{"compound": "Ag3CuAl6", "space_group": "P-3m1", "method": "SevenNet-l3i5 (machine-learned potential)", "average volume per atom [Å³/atom]": 16}
{"compound": "Cs2OsZnC6N6", "space_group": "Fm-3m", "method": "DFT (PBEsol)", "remark": "doubtful", "CBM effective mass [m₀]": 1.72}